When Ti substituting for Al (site 2 of 3) in Al4CO4 (space group Cmc21) (1 in 24) is calculated with PBEsol, the cell spin magnetic moment is 0.926 μ_B and the largest local magnetic moment (spin contribution) is 0.641 μ_B.